Computed values

compound; symmetry; functional; shear modulus (Hill average) [GPa]; Young's modulus (Hill average) [GPa]; Poisson's ratio (Hill average); longitudinal speed of sound in a polycrystal [km/s]; transverse speed of sound in a polycrystal [km/s]; elastic Debye temperature [K]
La2PdPtAl2N2; P21/m; PET-OMat-S (machine-learned potential); 49.87; 131.2; 0.315; 4.885; 2.537; 324.3